First-principles data

crystal  symmetry  theory  bulk modulus B [GPa]
tetragonal Ga4AlP4As  I-4m2, #119  PBEsol  82
monoclinic Mg2Ge2PSb3  C2, #5  PBEsol  48